Calculated properties

Formula & Case & Method & Remark & Result \\
\hline
(101)-oriented alpha-cristobalite SiO$_{2}$ with 4.9 Q3 Si-OH surface sites per nm² & band of the Si-O stretch of O bonded to Hf and Si (mixed with the Hf-O stretch of O bonded to Hf and Si; one mode per cell) at the reacting site before the step O-HfCl3* + H2 → O-HfHCl2* + HCl (earlier: HfCl4 binds at O-H and loses Cl as HCl), 1.6 nm² cell & r2SCAN+rVV10 & not checked against measurements & I$_{IR}$ per cell (E ⊥ surface) 320 km/mol \\
β-Si3N4(0001) with 6.0 NH2 and 6.0 NH per nm² & band of the Si-N stretch of NH2 bonded to Si (mixed with the Si-N stretch of NH2 bonded to Hf and Si; 2 modes per cell) at the reacting site before the step N-HfCl2(NH2)* + NH3 → N-HfCl(NH2)2* + HCl (earlier: HfCl4 binds at N-H and loses Cl as HCl, then NH3 replaces the grafted group's Cl with NH2, releasing HCl), 1.5 nm² cell & r2SCAN+rVV10 & not checked against measurements; less sure, as it couples to atoms that were held & I$_{IR}$ per cell (E ⊥ surface) 53 km/mol \\
HfO$_{2}$ (amorphous, surface OH: 6.7 nm⁻²) & band of the Hf-Cl stretch of Cl bonded to Hf (mixed with the antisymmetric Hf-O stretch of OH bonded to two Hf; one mode per cell) at the reacting site after the step O-H* + HfCl4 → O-HfCl3* + HCl, 1.2 nm² cell & r2SCAN+rVV10 & not checked against measurements; one small patch, and a learned potential made the glass; the product may have lower forms; less sure, as it couples to atoms that were held & I$_{IR}$ per cell (E ⊥ surface) 21 km/mol \\
Ru(0001) with 0.25 ML of O in hcp hollows, (2×2) & band of the antisymmetric C-H stretch of CH3 bonded to Pt (4 modes per cell) at the reacting site after the step Pt(MeCp)Me3 → Pt(MeCp)Me2* + Me*, 1.0 nm² cell & r2SCAN+rVV10 & not checked against measurements; the product may have lower forms & I$_{IR}$ per cell (E ⊥ surface) 9.6 km/mol \\
bare (110)-oriented Mo & band of the symmetric Mo-C stretch of C bonded to three Mo and O (one mode per cell) at the reacting site after the step CoCp(CO)2 → Co(C5H5)(CO)* + CO*, 1.1 nm² cell & r2SCAN+rVV10 & not checked against measurements; the product may have lower forms & I$_{IR}$ per cell (E ⊥ surface) 0.0 km/mol \\
InGaZnO$_{4}$ (amorphous, surface OH: 6.9 nm⁻²) & band of the antisymmetric deformation of CH3 bonded to C (4 modes per cell) at the reacting site after the step O-AlMe(OiPr)* + H2O → O-Al(OH)(OiPr)* + CH4 (earlier: AlMe2(OiPr) monomer binds at O-H and loses Me as CH4), 1.2 nm² cell & DFT-PBEsol & not checked against measurements; one small patch, and a learned potential made the glass; the product may have lower forms & I$_{IR}$ per cell (E ⊥ surface) 7.5 km/mol \\
La$_{2}$O$_{3}$(0001) (hexagonal, hydroxylated, 10.0 OH/nm²) & band of the Mo-O stretch of OH bonded to two La and Mo (one mode per cell) at the reacting site after the step O-H* + MoO2Cl2 → O-MoO2Cl* + HCl, 1.2 nm² cell & DFT-PBEsol & not checked against measurements; one of several forms of this termination; the product may have lower forms; rough, from few k-points & in-plane infrared intensity I$_{x}$ + I$_{y}$ per cell 92 km/mol \\
hydroxylated α-Al$_{2}$O$_{3}$(0001) (15.3 bridging OH/nm²) & band of the twist of CH2 bonded to two C (mixed with the rock of CH3 bonded to C; one mode per cell) at the reacting site after the step O-H* + Ru(EtCp)2 → O-Ru(EtCp)* + EtCpH, 1.4 nm² cell & DFT-PBEsol & not checked against measurements; the product may have lower forms; rough, from few k-points & in-plane infrared intensity I$_{x}$ + I$_{y}$ per cell 2.2 km/mol \\
bare (111)-oriented Ir & band of the C-C stretch of CH bonded to two C and Pt (mixed with the bend of CH bonded to two C and Pt; bend of CH bonded to two C, Ir and Pt; the highest in wavenumber of 3 such; one mode per cell) at the reacting site after the step Pt(MeCp)Me3 → C9H15Pt* + H* (Pt(MeCp)Me3 dissociates at a C-H bond of the ring's methyl), 1.0 nm² cell & r2SCAN+rVV10 & not checked against measurements; the product may have lower forms & I$_{IR}$ per cell (E ⊥ surface) 0.3 km/mol \\
bare Si(001)-2×1 & band of the Si-Si stretch of SiH2 bonded to Si (one mode per cell) at the reacting site after the step Si2H6(g) → Si2H5* + H* (at the two atoms of one dimer (bare Si and bare Ge)), 2.4 nm² cell & r2SCAN+rVV10 & not checked against measurements; the product may have lower forms & I$_{IR}$ per cell (E ⊥ surface) 1.1 km/mol \\
bare (111)-oriented Rh & band of the antisymmetric deformation of CH3 bonded to Al (mixed with the antisymmetric deformation of CH3 bonded to Al and Rh; 3 modes per cell) at the reacting site after the step AlMe3 → AlMe2* + Me*, 1.0 nm² cell & r2SCAN+rVV10 & not checked against measurements; the product may have lower forms & I$_{IR}$ per cell (E ⊥ surface) 0.1 km/mol \\